Computed values

Within phonons at Γ and the response to a field (r2SCAN), thallium indium disulfide [R-3m, #166] (temperature: 600, bands: hse06, carriers: electrons, doping: 19) is found to have an ε_s (AMSET input) of 40.3 and a polar phonon effective energy ħω_eff of 25 meV.
Within Boltzmann transport in two models of scattering (r2SCAN's bands fitted to HSE06's, with spin-orbit coupling), Sn3Ge [I-42d] (temperature: 300, bands: hse06, doping: 20) is found to have a two-signed S(300 K) of -77 μV/K.
Within r²SCAN, Hg2Re3O12 [P-3] is found to have a formation energy from the elements of -1.4 eV atom⁻¹.
The (211) surface of Eu3Ta2O8 [I41/a] was studied in r²SCAN, where its work function equals 2.4 eV.
Within Boltzmann equation in PET-MAD, on a structure that the potential relaxed and DFT didn't, InLiSi [F-43m, #216] (temperature: 300) is found to have an average κ_L at 300 K (MLIP, BTE) of 10.60 W m⁻¹ K⁻¹, a maximum directional lattice thermal conductivity κ_lat at T = 300 K (BTE with MLIP force constants) of 10.60 W m⁻¹ K⁻¹, a LTC in the most thermally resistive direction at 300 K from the phonon Boltzmann equation with MLIP force constants of 10.60 W m⁻¹ K⁻¹, a ratio of largest to smallest principal lattice thermal conductivity at 300 K from the phonon Boltzmann equation with a machine-learnt potential of 1.00, an isotopically pure mean κ_L at 300 K (MLIP, BTE) of 10.68 W m⁻¹ K⁻¹ and a mean frequency-normalised phonon linewidth at 300 K from MLIP-based Boltzmann transport of 1.67 %.
The (01-18) surface of IrAlSi6 [R-3m] was studied in r²SCAN, where its E_surf equals 1.4 J m⁻².
Within Boltzmann equation in PET-MAD, on a structure that the potential relaxed and DFT didn't, Co3YO6 [C2/c, #15] (temperature: 300) is found to have a τ_4ph⁻¹/τ_tot⁻¹ for heat-carrying phonons at T = 300 K (machine-learned potential, Boltzmann equation) of 3.7 %, a mean free path above which phonons carry half of the heat at 300 K (Boltzmann transport, machine-learned potential) of 29.3 nm, a BTE-calculated a-axis lattice thermal conductivity κ_L at T = 300 K using a machine learning potential (MLP) of 34.04 W m⁻¹ K⁻¹, a lattice thermal conductivity along the b axis at 300 K from the Boltzmann transport equation with a machine-learning potential of 31.50 W m⁻¹ K⁻¹ and a lattice thermal conductivity along [001] at 300 K obtained by solving the BTE with MLIP force constants of 11.10 W m⁻¹ K⁻¹.
The (10-12) surface of SnTe [P63mc] was studied in r2SCAN+rVV10, where its E_surf equals 0.4 J m⁻².
Within r²SCAN, Be3IrNi [I4mm, #107] is found to have a line resistivity at 8 nm linewidth and 300 K (square cross-section, r2SCAN) of 20.0 uOhm cm.
CoNaGe2O6 [Cm, #8] (temperature: 300) was studied in Boltzmann equation in PET-MAD, on a structure that the potential relaxed and DFT didn't, where its average κ_L at 300 K (MLIP, BTE) equals 14.45 W m⁻¹ K⁻¹, its maximum directional lattice thermal conductivity κ_lat at T = 300 K (BTE with MLIP force constants) equals 20.62 W m⁻¹ K⁻¹, its LTC in the most thermally resistive direction at 300 K from the phonon Boltzmann equation with MLIP force constants equals 2.20 W m⁻¹ K⁻¹, its ratio of largest to smallest principal lattice thermal conductivity at 300 K from the phonon Boltzmann equation with a machine-learnt potential equals 9.36, its isotopically pure mean κ_L at 300 K (MLIP, BTE) equals 14.74 W m⁻¹ K⁻¹ and its mean frequency-normalised phonon linewidth at 300 K from MLIP-based Boltzmann transport equals 1.33 %.
Within r²SCAN, Be4Ac3YO10 [P1, #1] is found to have a net magnetic moment μ of 0.0 Bohr magnetons per atom.
barium tetragermanate [P321, #150] (temperature: 300) was studied in Boltzmann equation in the hybrid HSE06, where its mean relative phonon linewidth at 300 K (BTE, HSE06) equals 1.39 % and its HSE06 BTE fraction of phonon thermal conductivity arising from intermode tunneling at 300 K equals 15.71 %.